Computed values

Formula  System  Theory  Remark  Activation energy relative to the separately adsorbed reactants [eV]
*CH3NCH2 + *O → *CH3NCH + *OH on Mo(321)  -  r²SCAN+rVV10//rev-vdW-DF2  the same calculation in rev-vdW-DF2 missed its lab check  1.43
reaction PhEt* + O* → cyclo[C(CH2CH2)CHCHCHCHCH]* + OH* on Ru(10-15)  PhEt: ethylbenzene  RPBE//rev-vdW-DF2  -  1.66
*CH3NC(CH3)NCH2 + *O → *CH3NC(CH3)NCH + *OH on Ir(111)  -  rev-vdW-DF2  this method missed its lab check  1.38
reaction Rh(C2H4)2(Cp)* + O* → Rh(cyclo[CCHCHCHCH])(C2H4)2* + OH* on Rh(111) precovered with 5.1 O per nm²  simulation cell of 1.57 nm² in the surface plane  RPBE//rev-vdW-DF2  -  1.17
reaction Ti(CH3)2Cp2* + H* → Ti(CH3)Cp2* + CH4* on Al-terminated Al3Ti(110)  -  rev-vdW-DF2  this method missed its lab check  1.36